Computed values

crystal  space group  case  functional  remark  result
CdHgZnSe3  Cc  -  r²SCAN  -  directionally averaged hole effective mass (harmonic mean) 0.163 m0; largest normal-mode wavenumber at the simulation cell's Brillouin-zone center 209.0 1/cm; Cd2ZnSe3–Hg2ZnSe3 mixing energy (Imm2 endmembers as reference) 1.078 meV per atom
PbSnSSe  P21/m  -  HSE  doubtful  directionally averaged hole effective mass (harmonic mean) 0.157 m0
Be2CuInS4  I-42m  -  MVS  -  directionally averaged hole effective mass (harmonic mean) 0.701 m0
Rb2Sb2STe3  P1  -  r²SCAN  doubtful  directionally averaged hole effective mass (harmonic mean) 1.479 m0
Li2Be2PAs  P4mm  -  r²SCAN  -  directionally averaged hole effective mass (harmonic mean) 0.332 m0
NbCoSi  F-43m  -  MS2  -  directionally averaged hole effective mass (harmonic mean) 0.579 m0
Ba2SrPbSe4  P2/m  -  TASK  doubtful  directionally averaged hole effective mass (harmonic mean) 0.670 m0
CsRbV2N4  F-43m  -  PBEsol+SOC  doubtful  directionally averaged hole effective mass (harmonic mean) 0.254 m0
Cu2ZnSiS2Se2  Fmm2  -  DFT-LDA  -  directionally averaged hole effective mass (harmonic mean) 0.326 m0
Fr2AgBiBr3Cl3  Fmm2  -  optB88-vdW  -  directionally averaged hole effective mass (harmonic mean) 0.394 m0
Li2SiSSe2  Imm2  -  r²SCAN  -  directionally averaged hole effective mass (harmonic mean) 0.753 m0
La4O2Te3S  Cm  -  r²SCAN  -  directionally averaged hole effective mass (harmonic mean) 0.484 m0; largest normal-mode wavenumber at the simulation cell's Brillouin-zone center 416.9 1/cm; La2OS2–La2OTe2 mixing energy (Ibam endmembers as reference) 40.27 meV per atom
Al2Ga2As3Sb  Amm2  -  r²SCAN  -  directionally averaged hole effective mass (harmonic mean) 0.176 m0; largest normal-mode wavenumber at the simulation cell's Brillouin-zone center 367.6 1/cm
KLiNb2O6  R3  -  r²SCAN  doubtful  directionally averaged hole effective mass (harmonic mean) 2.305 m0
Cs2Rb6TeSe3  Fmm2  -  GGA-PBEsol  -  directionally averaged hole effective mass (harmonic mean) 2.017 m0; Voigt–Reuss–Hill shear modulus 5.96 GPa; Young's modulus (Voigt–Reuss–Hill average) 15.69 GPa; largest normal-mode wavenumber at the simulation cell's Brillouin-zone center 101.0 1/cm; CsRb3Te2–CsRb3Se2 mixing energy (P-4m2 endmembers as reference) 4.648 meV per atom; Poisson's ratio νH in the Hill approximation 0.315
LuInV2O8  I-4m2  -  MS-B86bl  -  directionally averaged hole effective mass (harmonic mean) 5.131 m0
GaB5P6  P31m  -  PBEsol+D3  -  directionally averaged hole effective mass (harmonic mean) 0.338 m0; GaP–BP mixing energy (P63mc endmembers as reference) 102.6 meV per atom
ScSbSe3  P21/m  -  GLLB-SC  -  directionally averaged hole effective mass (harmonic mean) 0.469 m0
MgZnO2  R3m  +1% biaxial strain parallel to (0001)  GGA-PBEsol  doubtful  directionally averaged hole effective mass (harmonic mean) 0.684 m0
CsKPdC2  P3m1  -  HSE  doubtful  directionally averaged hole effective mass (harmonic mean) 0.701 m0
MgPb2SnS4  C2/m  -  r²SCAN  -  directionally averaged hole effective mass (harmonic mean) 0.265 m0
W2SnS5Te  Cm  -  r²SCAN+rVV10  -  directionally averaged hole effective mass (harmonic mean) 0.528 m0
MgCN2  R-3m  external pressure of 16 GPa  GLLB-SC  doubtful: the differences between the cells may be largely numerical noise or rounding  directionally averaged hole effective mass (harmonic mean) 1.519 m0
CaPbSn2Te4  P2/m  -  r²SCAN  doubtful  directionally averaged hole effective mass (harmonic mean) 0.087 m0
Sr2MnI6  P-31m  -  r²SCAN+rVV10  doubtful  directionally averaged hole effective mass (harmonic mean) 1.298 m0
Al5P4As  I-4  -  TASK  -  directionally averaged hole effective mass (harmonic mean) 0.369 m0
MgHgS2  Pmc21  -  SCAN+rVV10  -  directionally averaged hole effective mass (harmonic mean) 0.539 m0
W2CrSe4Te2  P3m1  -  r²SCAN  not the ground state; doubtful  directionally averaged hole effective mass (harmonic mean) 1.485 m0
Mg2CdZnSe3S  Amm2  -  AM05  -  directionally averaged hole effective mass (harmonic mean) 0.384 m0; Mg2CdZnSe4–Mg2CdZnS4 mixing energy (Amm2 endmembers as reference) -3.280 meV per atom
Cd2Sn2AsP3  C2  -  mTASK  -  directionally averaged hole effective mass (harmonic mean) 0.193 m0
Al5P2As3  R3m  -  GGA-PBEsol  -  directionally averaged hole effective mass (harmonic mean) 0.289 m0; Voigt–Reuss–Hill shear modulus 41.91 GPa; Young's modulus (Voigt–Reuss–Hill average) 106.6 GPa; C11 141.8 GPa; C12 50.12 GPa
K4CdAsP  R3m  -  GGA-PBEsol  -  directionally averaged hole effective mass (harmonic mean) 2.003 m0; Voigt–Reuss–Hill shear modulus 8.25 GPa; Young's modulus (Voigt–Reuss–Hill average) 21.27 GPa; largest normal-mode wavenumber at the simulation cell's Brillouin-zone center 334.1 1/cm; K4CdAs2–K4CdP2 mixing energy (R-3m endmembers as reference) 0.942 meV per atom; Poisson's ratio νH in the Hill approximation 0.289